Q: What does r2SCAN-D4//ωB97X-D3(BJ) give for the gas-phase dissociative ionization e⁻ + BMe2(OCH2CF3) → BMe2⁺ + OCH2CF3 + 2 e⁻ (remark: not checked against measurements)?
A: The thermodynamic energy threshold E_thr at 0 K is 11.66 eV.

Task: estimate the PBEsol + Boltzmann transport with a constant relaxation time result for B19 MoIr (Pmma) (r2SCAN structure, axes b < a < c) (remark: the same calculation in r2SCAN missed its lab check on Hall coefficients for a constant mean free path).
Answer: ordinary RH at 295 K (H ∥ a, low-field limit, negative if electron-like) 2.16 ×10⁻¹⁰ m³/C, ordinary low-field Hall coefficient RH for B ∥ b at 295 K (negative for electrons) 2.74 ×10⁻¹⁰ m³/C, low-field ordinary Hall coefficient RH at 295 K for B ∥ c 1.30 ×10⁻¹⁰ m³/C and direction-averaged ordinary low-field Hall coefficient RH at 295 K (negative for electrons) 2.07 ×10⁻¹⁰ m³/C

Q: What does r2SCAN+rVV10 give for the reaction AsH2C(CH3)3(g) → AsHC(CH3)3* + H* (dissociative adsorption) at two top atoms that surface each other across a trough (bare Si and bare Si) on otherwise H-covered Si(110) (1.25 nm² cell) (remark: not checked against measurements; that state lies past the path's highest saddle)?
A: The E_ads before reaction (negative = bound) is -1.12 eV.

Task: estimate the B2GP-PLYP-D3(BJ)//ωB97X-D3(BJ) result for gaseous RuCl⁻ (quintet, anion of: ruthenium monochloride) (remark: the triplet is spin-contaminated, so the true gap may differ much).
Answer: ΔE_elec(triplet − quintet) 0.38 eV

Q: What does CCSD(T)//ωB97X-D3(BJ) give for the EI fragmentation pathway SiI + e⁻ → Si⁺ + I + 2e⁻ (gas phase) (remark: not checked against measurements)?
A: The thermodynamic energy threshold E_thr at 0 K is 11.07 eV.

Q: What does PBEsol on r2SCAN geometries give for interstitial Ir in amorphous W64B20N16 (relaxed from the largest voids, site-averaged) (remark: the same calculation in r2SCAN missed its lab check; a learned potential made the glass; other atoms move most in some hops; single hops understate the barrier to diffusion)?
A: The minimum migration energy for one hop is 2.08 eV and the solution energy at the easiest hop's saddle against bulk Ir is 2.16 eV.

Q: What does transition-state theory on rev-vdW-DF2//r2SCAN+rVV10 give for the reaction O-H* + HfCp2Me2 → O-Hf(C5H5)Me2* + CpH (HfCp2Me2 = bis(cyclopentadienyl)dimethylhafnium) on amorphous WO3 slab with a surface OH density of 4.1 per nm², modeling the native oxide on tungsten (10 Pa gas pressure, 1.46 nm² cell) (remark: this method missed its lab check on sticking probabilities; a higher saddle may lie on the way; an unconfirmed saddle; one patch of a glass that a learned potential made; with estimated vibrations)?
A: The log10(net TOF / s⁻¹) at 150 °C, without competing reactions is -6.2, the log10(net TOF / s⁻¹) at 250 °C, without competing reactions is -5.4, the log10(net TOF / s⁻¹) at 350 °C, without competing reactions is -4.8 and the log10(net TOF / s⁻¹) at 450 °C, without competing reactions is -4.4.

Task: estimate the r2SCAN+rVV10 result for the etch step *Al + *OH + HBr(g) → *Al-Br + H2O(g) (HBr turning OH into H2O; once the site has reacted with 1 HBr) on bare α-Al2O3(0001) slab (supercell cross-section 1.37 nm²).
Answer: E_HOMO − E_vac of the slab (after the step, any gaseous product desorbed) -6.89 eV, vacuum-referenced energy of the slab's lowest unoccupied state after reaction and desorption of any volatile product -2.69 eV and Δμ per cell along the outward normal (final minus initial surface, any gaseous product removed) -0.47 e Å

Q: What does LAK on r2SCAN geometries give for an In atom (bonded to 6 O at 2.12 to 2.39 Å) in amorphous oxide of In and Ga in the atomic ratio 1:1 (quenched structure 2, no defects) (remark: such values missed their lab check, which had only other elements; a learned potential made the glass; the sign means little, as η is near 1)?
A: The ¹¹⁵In quadrupolar coupling constant C_Q is 188 MHz.

Task: estimate the DD-RSH-CAM result for W on Mg's site in rutile MgF2 (P42/mnm) (remark: spin-orbit coupling matters here, and is left out; less sure for a partly filled d or f shell; the host's gap may be too wide).
Answer: double donor level (2+/1+) above Ev 6.65 eV, double donor level (2+/1+) below Ec 7.56 eV, donor level (1+/0) above Ev 11.16 eV, donor level (1+/0) below Ec 3.04 eV, transition level (0/2−) above Ev 12.77 eV and transition level (0/2−) below Ec 1.43 eV

Q: What does DD-PBE0 on HSE06 geometries give for H_i in c-BN (charge 0, spin 1/2, about C3v symmetry, nucleus: B with 4 N at 1.54 to 1.57 Å, 2.23 Å from the atom with the most spin, mean of 3 alike)?
A: The isotropic ¹¹B hyperfine coupling constant is 14.6 MHz, the b(¹¹B) (A∥ = a + 2b) is -1.00 MHz, the CQ(¹¹B) is -0.20 MHz and the N↑ − N↓ in the atom's Voronoi cell is 0.022 electrons.

Q: What does r2SCAN + a Boltzmann size-effect model give for 9R Li (monocrystalline with (0001) top facet, current flow along [11-20], zero surface specularity) (remark: not checked against measurements)?
A: The electrical resistivity at T = 295 K for a square cross-section interconnect line with 5 nm width is 27.2 uOhm cm, the electrical resistivity at T = 295 K for a square cross-section interconnect line with 10 nm width is 18.5 uOhm cm and the electrical resistivity at T = 295 K for a square cross-section interconnect line with 20 nm width is 13.9 uOhm cm.